| compound | system | theory | remark | net magnetic moment of the simulation cell (spin only) [μB] |
|---|---|---|---|---|
| magnesium aluminum hydride | Al-site Cd (CdAl) in a sheet, 1 in 8 | DFT-PBE | doubtful | 1 |